First-principles data

cristobalite-type germania [P41212], neutral interstitial hydrogen, 24-atom cell, O-rich by optB88-vdW (remark: doubtful: it includes the strain energy of another functional's geometry) -> ΔEf 0.85 eV
GaS2 [P-1], sheet, 1 layer by HSE06+D3 (remark: doubtful) -> electron band mass 0.36 m_0
sphalerite-type cadmium selenide, magnesium dopant on a cadmium site, 1 in 16 by r2SCAN meta-GGA -> theoretical largest gap near EF 1.163 eV, theoretical energy gap between occupied and unoccupied states 1.163 eV; vs experiment: undoped CdSe (sphalerite, F-43m): band gap 1.7 eV (300 K, direct)
RuFeP4 [P2/m], neutral iron vacancy, 24-atom cell by HSE06 hybrid DFT -> theoretical energy gap between occupied and unoccupied states 0.169 eV
Ta3Nb2C5 [Immm], (001) surface, 15.7 Å film by BEEF-vdW -> average DOS within approximately ±0.2 eV of the Fermi level 0.387 states/eV per atom
CaLaRh4In2 [P-6m2], (11-20) surface, 6.8 Å film by GGA-PBEsol -> specific surface energy 1.24 J/m^2
HfPo (11-20) [P63/mmc], 5.6 Å film by GGA-PBEsol -> WF 3.74 eV
Pd2S3 [Pmmn] by HSE06+D3 -> average volume per atom 21.2 A^3/atom